Computed values

dehydrated a-SiO$_{2}$ surface carrying free OH groups (1.4 per nm²) alongside strained, exposed Si atoms, C atom (in C5H7O2; bonded to O and 2 C; one of 2 alike) of reacted acetylacetone (enol) (split into C5H7O2 (on Si) and H (on O)), areal coverage of 0.69 per square nanometer by HSE06 ΔSCF on r2SCAN+rVV10 geometries (remark: not checked against measurements; one small patch, and a learned potential made the glass; the surface is metastable, as it has a lower form; other products may be lower; less sure, as electrons probably drifted into a level that the hole pulls down) -> E$_{B}$(C 1s) − E$_{B}$(C 1s of Hacac gas, site bonded to O and 2 C with heavy atoms at 1.25, 1.43 and 1.50 Å) 0.81 eV
bare (0001)-oriented ruthenium surface, C atom (bonded to H, 2 C and Ru, and to Ru of the surface; one of 2 alike) of intact adsorbed RuCp2, areal coverage of 0.99 per square nanometer by r2SCAN ΔSCF on r2SCAN+rVV10 geometries (remark: not checked against measurements; partly dissociated, with a bond stretched by over 18%; at best metastable, as a reacted form is lower) -> C 1s core-level shift (CLS) referenced to C with one H, 2 C and one Ru as neighbors in the free ruthenocene molecule, with the adsorbate-free substrate's work function added -0.49 eV, initial-state part of the C 1s shift (relative to C bonded to H, 2 C and Ru in gaseous RuCp2, after adding the adsorbate-free surface's work function) 2.52 eV, final-state (screening) part of the C 1s shift (relative to C bonded to H, 2 C and Ru in gaseous RuCp2, after adding the adsorbate-free surface's work function) -3.01 eV